calcium zinc gallium silicide (Ca2Zn4Ga3Si) (P-4m2) | r²SCAN | N(E_F): 0.33 per eV per atom
intermetallic Zr6VBi2 (P-62m) | r²SCAN | Bi 6p orbital occupancy per atom: 3.7 | E_F-referenced center of mass of the occupied Bi 6p partial DOS: -3.52 eV
intermetallic Y2Pd3AgAl4 (P-4m2) | r²SCAN | imaginary part of the dielectric constant due to interband transitions at 0.5 eV: 108 | imaginary part of the dielectric constant due to interband transitions at 0.75 eV: 42 | imaginary part of the dielectric constant due to interband transitions at 1 eV: 28 | imaginary part of the dielectric constant due to interband transitions at 1.25 eV: 19 | imaginary part of the dielectric constant due to interband transitions at 1.5 eV: 14 | imaginary part of the dielectric constant due to interband transitions at 2 eV: 7.5
MoMnFe (Imma) | r²SCAN | bare plasma frequency ω_pl: 3.42 eV | v_F,rms: 2.54 ×10⁵ m/s | figure of merit ρ_0λ: 11.8 ×10⁻¹⁶ Ω m² | plasma frequency along the direction where it is lowest: 3.07 eV | largest intraband plasma frequency: 3.82 eV | ρ × λ (best axis): 9.76 ×10⁻¹⁶ Ω m²
rubidium sodium copper fluoride (Rb2NaCu2F7) (I4/mmm) | r²SCAN | theoretical electronic band gap: 0.00 eV
intermetallic Na5GaPb2 (P21/m) | r²SCAN | ΔE_f: -0.21 eV per atom
Fe4Co8AlSi3 (R-3m) | r²SCAN | fractional change in magnetic moment per fractional change in volume: 0.28 | B: 226 GPa
Ag3Ru(NH3)6(CN)6·2H2O (P-1) | r2SCAN+rVV10 | energy above the hull (EAH): 163 meV per atom | cohesive energy (E_coh): 4.04 eV per atom | calculated density: 2.55 g/cc
NiNTe (P21/c) | r2SCAN+rVV10 | imaginary part of the dielectric constant due to interband transitions at 0.5 eV: 6.9 | imaginary part of the dielectric constant due to interband transitions at 0.75 eV: 10 | imaginary part of the dielectric constant due to interband transitions at 1 eV: 8.9 | imaginary part of the dielectric constant due to interband transitions at 1.25 eV: 7.9 | imaginary part of the dielectric constant due to interband transitions at 1.5 eV: 10 | imaginary part of the dielectric constant due to interband transitions at 2 eV: 7.0
Ba2La4Bi3N2 (I4/mmm) | r2SCAN+rVV10 | average Bader volume of Ba: 30.7 Å^3 | average Bader volume of La: 23.6 Å^3 | average Bader volume of Bi: 51.9 Å^3 | average Bader volume of N: 19.2 Å^3
C22H28N2O6 (P-1) | r2SCAN+rVV10 | energy spacing of the two uppermost valence bands: 0.12 eV
intermetallic FeCo2Ga3 (P4/mmm) | r²SCAN | volume: 12.0 Å3/atom